Simulation summary

transition-state theory on HSE06-D3(BJ)//r²SCAN+rVV10 with a ωB97M-V cluster correction predicts that the etch step (*O)3SiF + HF(g) + HF(g) → (*O)2SiF2 + *OH + HF(g) (HF breaking the Si-O back bond, with a second HF as the proton's relay) on F-terminated α-cristobalite SiO$_{2}$(101) (4.9 F nm⁻²) (1.63 nm² slab model) (remark: r2SCAN+rVV10 missed its lab check on barriers) has a log10 k (k in s⁻¹, reaction from the adsorbed state, 25 °C) of -5.3, a log10 k (k in s⁻¹, reaction from the adsorbed state, 250 °C) of 1.7 and a log10 k (k in s⁻¹, reaction from the adsorbed state, 600 °C) of 5.2.
LAK on r²SCAN geometries predicts that an O atom (bonded to 1 In and 2 Ga; 3.92 Å from the defect) at an O vacancy holding one H (charge -1; as H on metal; the missing O was bonded to 2 In and 1 Zn; nearest metals In at 1.4 Å, In at 2.4 Å, Zn at 2.6 Å, Ga at 3.1 Å and In at 3.7 Å) in low-density a-InGaZnO$_{4}$ (ρ = 4.75 g/cm³) (remark: such values missed their lab check; a learned potential made the glass; metals trap two of the electrons, and in HSE06 such forms are almost never as stable as charge +1) has a ¹⁷O quadrupolar coupling constant C_Q of 5.07 MHz.
r²SCAN+rVV10 on rescaled PBEsol geometries gives the (6 -1 1) surface of RuAl in Pm-3m (unreconstructed, vicinal to Al-ended (100), lowest-energy edge termination in PBEsol at midway chemical potentials, whose least coordinated atom is Al with 6 neighbours, stoichiometric) (remark: not checked against measurements) a surface energy σ (chemical potentials midway between the pure elements' limits) of 1.9 J/m².
r²SCAN+rVV10 predicts that wurtzite GaN doped with 33.3% Sc on the cation sites ((0001) film, equibiaxial strain -3%, one SQS realization (Ga$_{32}$Sc$_{16}$N$_{48}$), single polarization domain) (remark: this method missed its lab check) has an effective thin-film piezoelectric coefficient d$_{33}$,f (substrate-clamped, along the surface normal) of 2.60 pm/V.